disilicon dinitride oxide (Si₂N₂O) (Cmc2₁), uniaxial strain ∥ [100]: +1% | DFT-PBE | directional harmonic mean hole mass ⟨1/m_h*⟩⁻¹: 2.148 m0 | ΔE vs. the undeformed cell: 0.990 meV atom⁻¹ | uniaxial tensile stress (negative in compression): 2.771 GPa
ordered W₀.₇₅Mo₀.₂₅S₁.₅Se₀.₅ (P3m1), uniaxial strain ∥ [11-20]: +1.5% | optB88-vdW | directional harmonic mean hole mass ⟨1/m_h*⟩⁻¹: 0.782 m0 | ΔE vs. the undeformed cell: 2.642 meV atom⁻¹ | uniaxial tensile stress (negative in compression): 2.925 GPa
CuAu-ordered Ga₀.₅Al₀.₅N (P-4m2) | revTPSS | directional harmonic mean hole mass ⟨1/m_h*⟩⁻¹: 0.492 m0
ordered Sn₀.₂Ge₀.₈Se₀.₂Te₀.₈ (Cm) | DFT-r2SCAN (remark: doubtful) | directional harmonic mean hole mass ⟨1/m_h*⟩⁻¹: 0.202 m0
SnZnS₂ (R3m) | rev-vdW-DF2 | directional harmonic mean hole mass ⟨1/m_h*⟩⁻¹: 0.553 m0 | Voigt–Reuss–Hill shear modulus: 15.10 GPa | aggregate Young's modulus Y (VRH): 38.27 GPa | C11: 81.46 GPa | C12: 28.64 GPa
Al₆Se₅S (Cm) | PBE+D3(BJ) | directional harmonic mean hole mass ⟨1/m_h*⟩⁻¹: 0.449 m0
SnSi4C5 (R3m) | GFN1-xTB (tight binding) | directional harmonic mean hole mass ⟨1/m_h*⟩⁻¹: 1.028 m0
Ga6P5As (P-4m2), +0.5% uniaxial strain along [100] | GLLB-SC | directional harmonic mean hole mass ⟨1/m_h*⟩⁻¹: 0.226 m0
ordered Ba₀.₅Sr₀.₅HfO₃ (P4/mmm), shear strain of +2.25% between the [001] and [110] directions | DFT (LDA) (remark: doubtful) | directional harmonic mean hole mass ⟨1/m_h*⟩⁻¹: 1.192 m0
LiBi₂NbO₆ (Pm), (010) biaxial strain, ε = +3% | DFT-PBE | directional harmonic mean hole mass ⟨1/m_h*⟩⁻¹: 2.705 m0
ordered Sc₀.₆In₀.₄N (R-3m) | vdW-DF-cx | directional harmonic mean hole mass ⟨1/m_h*⟩⁻¹: 0.410 m0
1T-hafnium disulfide, uniaxial ε_[1-100] = +2%, ε_⊥ = 0 | DFT (LDA) | directional harmonic mean hole mass ⟨1/m_h*⟩⁻¹: 0.649 m0
Ga₂Al₂SnO₈ (C2/m), uniaxial strain ∥ [001]: +1% | mBJ | directional harmonic mean hole mass ⟨1/m_h*⟩⁻¹: 3.422 m0
C5SnN8 (I-4) | DFT-PBEsol | directional harmonic mean hole mass ⟨1/m_h*⟩⁻¹: 1.830 m0
α-cristobalite-like carbon dioxide (P4₁2₁2) | SCAN | directional harmonic mean hole mass ⟨1/m_h*⟩⁻¹: 1.399 m0
Au2PbS3 (Cc), -0.5% uniaxial strain along [010] | DFT-PBE | directional harmonic mean hole mass ⟨1/m_h*⟩⁻¹: 0.392 m0